Calculated properties

* 3C-CSi (space group F-43m), Ni(i) center, N_defect = 1E+20 cm-3, zero defect charge: r2SCAN + T-matrix and Boltzmann transport (remark: this method missed its lab check; may not be converged in the phonon mesh) lattice thermal conductivity (T = 300 K, boundary mean free path Λb = 20 nm) 31.5 W/mK, lattice thermal conductivity (T = 300 K, boundary mean free path Λb = 100 nm) 72.0 W/mK, lattice thermal conductivity (T = 300 K, boundary mean free path Λb = 1000 nm) 119 W/mK
* wurtzite AlN, Sb(Al) center, charge state 0, defect concentration 1×10²⁰ cm⁻³, orientational average: r2SCAN + T-matrix and Boltzmann transport (remark: this method missed its lab check) lattice thermal conductivity (T = 300 K, boundary mean free path Λb = 20 nm) 27.0 W/mK, lattice thermal conductivity (T = 300 K, boundary mean free path Λb = 100 nm) 51.8 W/mK, lattice thermal conductivity (T = 300 K, boundary mean free path Λb = 1000 nm) 72.7 W/mK